aqueous complexation of [Ga(H2O)6]³⁺ with the dianion C2H2O2S²⁻ yielding [Ga(C2H2O2S)(H2O)4]⁺ plus 2 H2O, ligand, in any protonation state: thioglycolate / LC-ωPBE-D3(BJ)/SMD//B3LYP-D4 with no outer waters (remark: the same calculation in ωB97M-V/SMD missed its lab check; the method's mean absolute error on like measurements is 8.8 log units) / base-10 logarithm of the binding constant K at 25 °C 38.2
[Pb(H2O)6]²⁺(aq) + Cl⁻(aq) ⇌ [PbCl(H2O)3]⁺(aq) + 3 H2O / ωB97M-V/SMD//B3LYP-D4 with no outer waters (remark: this method missed its lab check; the method's mean absolute error on like measurements is 8.1 log units) / base-10 logarithm of the binding constant K at 25 °C 10.3 / standard molar Gibbs energy of reaction at 25 °C -59.0 kJ/mol
[Mg(H2O)6]²⁺ + C2H6O7P2²⁻ = [Mg(C2H6O7P2)(H2O)4] + 2 H2O (aqueous), ligand, in any protonation state: 1-hydroxyethane-1,1-diphosphonate / PBE0-D3(BJ)/SMD//B3LYP-D4 with no outer waters (remark: the same calculation in ωB97M-V/SMD missed its lab check; the method's mean absolute error on like measurements is 8.8 log units) / base-10 logarithm of the binding constant K at 25 °C 13.4
ligand-exchange equilibrium [Co(H2O)6]²⁺ + C2H6O2 ⇌ [Co(C2H6O2)(H2O)4]²⁺ + 2 H2O in water, ligand, in any protonation state: ethylene glycol / ωB97M-V/SMD//B3LYP-D4 with no outer waters (remark: this method missed its lab check; the method's mean absolute error on like measurements is 8.1 log units) / base-10 logarithm of the binding constant K at 25 °C 0.7 / standard molar Gibbs energy of reaction at 25 °C -4.1 kJ/mol
the aqueous equilibrium [Cu(H2O)4]⁺ + CN⁻ ⇌ [Cu(CN)(H2O)3] + H2O, ligand, in any protonation state: cyanide / ωB97M-V/SMD//B3LYP-D4 with no outer waters (remark: this method missed its lab check; the method's mean absolute error on like measurements is 8.1 log units) / base-10 logarithm of the binding constant K at 25 °C 17.3 / standard molar Gibbs energy of reaction at 25 °C -99.0 kJ/mol
the aqueous equilibrium [Pt(NH3)3(H2O)]²⁺ + NH3 ⇌ [Pt(NH3)4]²⁺ + H2O / ωB97M-V/SMD//B3LYP-D4 with no outer waters (remark: this method missed its lab check; the method's mean absolute error on like measurements is 8.1 log units) / base-10 logarithm of the binding constant K at 25 °C 11.7 / standard molar Gibbs energy of reaction at 25 °C -66.8 kJ/mol
addition of NH3 to [Mn(H2O)6]²⁺ to form [Mn(NH3)(H2O)6]²⁺ in aqueous solution / r2SCAN-D4/SMD//B3LYP-D4 with no outer waters (remark: the same calculation in ωB97M-V/SMD missed its lab check; the method's mean absolute error on like measurements is 8.8 log units) / base-10 logarithm of the binding constant K at 25 °C 0.4
formation of [Ru(C5H8NO2)(H2O)4]²⁺ and 2 H2O from [Ru(H2O)6]³⁺ and C5H8NO2⁻ in aqueous solution, ligand, in any protonation state: L-prolinate / r2SCAN-D4/SMD//B3LYP-D4 with no outer waters (remark: the same calculation in ωB97M-V/SMD missed its lab check; the method's mean absolute error on like measurements is 8.8 log units) / base-10 logarithm of the binding constant K at 25 °C 31.1